{"formula": "K2Cu3Zn(PO4)3F", "sg": "P21/m", "xc": "r2SCAN+U", "magnetic moment [μB per atom]": 0.0}